the Ti-W-Al compound TiW2Al6 [C222] was studied in LDA, where its N(E) within ~0.2 eV of EF equals 0.797 states/eV per atom.